Calculated properties

Formula; Symmetry; System; Theory; Remark; Result; measured
Ni₂PdCo₃Fe₂; Cmmm; -; DFT-PBEsol; without LO-TO splitting; ω_max(Γ) 286 cm-1; -
beta-oxygen; -; at 1.5 GPa; HSE06+D3; doubtful: the pseudopotential, basis or grid may have caused an error; "lattice constant a 3.201 Å; length of lattice vector c 10.65 Å; crystallographic density D_x 1.687 g/cc; ΔV/V -17.62 %"; "O (β, rhombohedral, R-3m) at ambient pressure: a = 3.307, c = 11.256 Å (28 K, hexagonal axes); O2 (β, R-3m) at ambient pressure: density = 1.495 g/cm³ (crystallographic)"
Al₅Rh₂Ti; Cm; -; r²SCAN+rVV10; -; E_f -0.6 eV/atom; -
GaSiO₃; P3̄1m; -; BLYP; -; harmonic average of the effective mass of holes over crystal directions 0.533 m_e; -
Cu₅Pd; P6̄2m; -; HISS; -; calculated E_gap 0.0 eV; -
MoNb₂TaS₈; P6̄m2; +3% uniaxial strain along [1-100]; vdW-DF-cx; -; calculated E_gap 0.0 eV; -
Al₃RhIr₂Zr₃; P6̄2m; -; DFT-PBEsol; -; cell volume per atom 17 Å^3/atom; -
Au₆TiHf₃; Amm2; -; r²SCAN+rVV10; -; magnetic moment per atom 0.2 Bohr magnetons per atom; -
CuAuBr₆; P3̄; -; mBEEF; -; DOS within ~0.4 eV of E_F 0.702 states/eV per atom; -
NiRh₄Zr₃; P4/mmm; -; DFT (LDA); doubtful: it includes the strain energy of another functional's geometry; E_f -0.6 eV/atom; -
ZnAu₅; P6̄2m; -1.5% uniaxial strain along [0001]; DFT-PBEsol; -; cell volume per atom 17 Å^3/atom; -
CdLaPS; R3̄m; -; BEEF-vdW; -; bulk elastic modulus 55 GPa; -